First-principles data

isolated slab with 16 metal-atom layers built from bulk P21/c Hf0.5Zr0.5O2 in the (011) orientation, clean surfaces, Hf and Zr occupying alternate lattice planes; r2SCAN+rVV10 (remark: not checked against measurements); average metal–oxygen bond distance for O bonded to 2 cations on the side with the higher vacuum level 1.98 Å; mean net atomic charge from Bader analysis for oxygen bonded to 2 cations at the surface with the higher vacuum energy level -1.22 e; average metal–oxygen bond distance for O bonded to 3 cations on the side with the higher vacuum level 2.12 Å; mean net atomic charge from Bader analysis for oxygen bonded to 3 cations at the surface with the higher vacuum energy level -1.32 e
bixbyite In2O3 (Ia-3, cubic), Mo_i; HSE06 (remark: a lower state may be missing; less sure for a partly filled d or f shell; the host's gap may be too narrow; this method missed its lab check); (5+/4+) CTL above the VBM 1.03 eV; (5+/4+) CTL below the CBM 1.58 eV; (4+/3+) CTL above the VBM 1.45 eV; (4+/3+) CTL below the CBM 1.16 eV
gas-phase dissociative ionization e⁻ + dmae → (CH3)2NCH2CHO⁺ + H + 2 e⁻, parent molecule: 2-dimethylaminoethoxyl radical; r2SCAN-D4//ωB97X-D3(BJ) (remark: not checked against measurements); thermodynamic threshold energy at 0 K 8.64 eV
Si-O bond scission in Si(CH3)(OH)2-OSiH3 (low-k SiCOH cluster model) by aqueous HF2⁻ in the presence of NH4⁺, 1 M pre-complexed etchant, +3 explicit H2O, associative route; ωB97M-V/C-PCM//B3LYP-D4 (remark: this method missed its lab check; the change with temperature is unreliable); base-10 logarithm of the per-bond Eyring rate in s⁻¹ at 80 °C and a pre-associated etchant concentration of 1 mol L⁻¹ -0.8
monoclinic HfO2 (P21/c, monoclinic), C_O-H_i complex, O site, CN = 3 (Hf), d_avg = 2.08 Å, M = 0 μB (q = +3), 1 μB (q = +2), metastable at q = +2; DD-r2SCAN (remark: it has rearranged away from the named sites; one charge is never the lowest (negative U)); (3+/2+) CTL above the VBM 5.07 eV; (3+/2+) CTL below the CBM 1.51 eV
cubic AlP, H_P, charge state 0, off-center H resembling a vacancy-interstitial pair, defect density 1e20 cm⁻³; r2SCAN + T-matrix and Boltzmann transport (remark: this method missed its lab check); lattice thermal conductivity κL at 300 K in the mass-only approximation for defect scattering 80.8 W/(m·K); lattice thermal conductivity κL at 300 K including only the force-constant perturbation of the defect 35.7 W/(m·K)
inward diffusion of F at the Mo(110) surface, the most weakly bound atom of an adsorbed layer of 5.3 F atoms/nm² (3 per cell), with the others left on the surface, from its most stable site on the surface to that 2.15 to 4.3 Å deep; BEEF-vdW + harmonic transition-state theory on rescaled rev-vdW-DF2 geometries and vibrations (remark: not checked against measurements; the saddle leads to a state with another adatom moved); common logarithm of the first-order rate constant (s⁻¹) at 200 °C -50.9; common logarithm of the first-order rate constant (s⁻¹) at 300 °C -39.9; common logarithm of the first-order rate constant (s⁻¹) at 400 °C -32.2
otherwise H-passivated Si(001)-2×1 surface with rebonded SB steps, reaction PCl3(g) → PCl2* + Cl* (dissociative adsorption) at two neighbouring rebonded atoms at a step's foot (bare Si and bare Si), 4.73 nm² surface cell; rev-vdW-DF2//r2SCAN+rVV10 (remark: not checked against measurements); energy of adsorption before reaction, with negative values for bound states -1.67 eV; ΔE_rxn from the separated reactants to the product -3.35 eV
cubic Nb (Im-3m, cubic), vacancy-mediated jump of one Pt solute atom into an adjacent vacant Nb site, d = 2.86 Å, Δ(x, y, z) = (0.5, 0.5, 0.5) in fractional coordinates; LAK + a wind-force scattering model (remark: the same calculation in r2SCAN missed its lab check; its sign is often wrong in transition metals); wind effective charge–resistivity product K for current along the hop direction (negative if the atom is pushed with the electrons) 70 μΩ·cm
α-quartz SiO2(0001) with 9.7 geminal silanols per nm², etch step (*O)2SiF2 + H2(g) → (*O)SiHF2 + *OH (H2 breaking the Si-O back bond), 1.44 nm² cell; transition-state theory on HSE06-D3(BJ)//r2SCAN+rVV10 with a CCSD(T) cluster correction (remark: r2SCAN+rVV10 missed its lab check on barriers; a higher saddle may lie on the way; a lower path may exist); log10 of the rate of passage through the TS in s⁻¹ per free site from the gas-phase reactant at 1 Torr and 25 °C -42.7; log10 of the rate of passage through the TS in s⁻¹ per free site from the gas-phase reactant at 1 Torr and 250 °C -22.7; log10 of the rate of passage through the TS in s⁻¹ per free site from the gas-phase reactant at 1 Torr and 600 °C -12.0
CH3N/Ru(10-11); RPBE//rev-vdW-DF2 (remark: the same calculation in rev-vdW-DF2 missed its lab check); E_f [CH4(g)/NH3(g)/H2(g) reference] 0.49 eV
gas-phase dissociative ionization e⁻ + SiEt3 → SiEt2 + C2H5⁺ + 2 e⁻; PBE0-D3(BJ)//ωB97X-D3(BJ) (remark: not checked against measurements); thermodynamic threshold energy at 0 K 10.78 eV